formula & space group & method & vacuum work function [eV] \\
\hline
Pb2Mg2Ba(1 1 2) surface & I4/mmm & DFT-r2SCAN & 3.66 \\